{"formula": "SnAl2O5", "sg": "Pnnm", "xc": "DFT-HSE06", "calculated band gap [eV]": 4.43}
{"formula": "In4B2P5Sb", "sg": "P3m1", "xc": "AM05", "calculated band gap [eV]": 0.00}
{"formula": "ordered Al0.25Ga0.75Te0.25Se0.25S0.5", "sg": "P1", "case": "P1 site ordering, fraction of unlike pairs = 0%", "xc": "HSE12s", "calculated band gap [eV]": 1.87}
{"formula": "Ga2Ni2LaMg", "sg": "P-3m1", "case": "+2.4% biaxial strain parallel to (0001)", "xc": "DFT-PBEsol", "calculated band gap [eV]": 0.00}
{"formula": "MoCa2O5", "sg": "C2", "xc": "MGGAC", "calculated band gap [eV]": 3.56}
{"formula": "Al2YIn2N5", "sg": "I-4m2", "xc": "DFT-PBEsol", "calculated band gap [eV]": 0.90}
{"formula": "Al2Cu2IrRu", "sg": "Fmm2", "xc": "DFT-HSE06", "calculated band gap [eV]": 0.00}
{"formula": "GaCuPtSc", "sg": "F-43m", "xc": "r2SCAN+D3(BJ)-ATM", "calculated band gap [eV]": 0.00}
{"formula": "SrKAs", "sg": "P4/nmm", "case": "in the KSrSb lattice", "xc": "DD-RSH-CAM", "calculated band gap [eV]": 1.25}
{"formula": "Al4CuRu", "sg": "C2/m", "xc": "HSE12s", "calculated band gap [eV]": 0.00}
{"formula": "In4Rh2YLa", "sg": "C2/m", "case": "at a pressure of 1.5 GPa", "xc": "DFT-r2SCAN", "calculated band gap [eV]": 0.00}
{"formula": "Mo2SnS3Se3", "sg": "P3m1", "xc": "rev-vdW-DF2", "calculated band gap [eV]": 0.00}
{"formula": "CaPb2Te3", "sg": "Immm", "case": "-0.5% uniaxial strain along [010]", "xc": "DFT-HSE06", "calculated band gap [eV]": 1.65}
{"formula": "AgCu2AsSeS3", "sg": "Cm", "xc": "HSEsol", "calculated band gap [eV]": 0.77}
{"formula": "Hg3CoTi4", "sg": "P4/mmm", "xc": "HSE12", "calculated band gap [eV]": 0.00}
{"formula": "ordered In0.75Al0.25As", "sg": "Pm", "case": "P1 site ordering, fraction of unlike pairs = 42%", "xc": "SCAN", "calculated band gap [eV]": 0.41}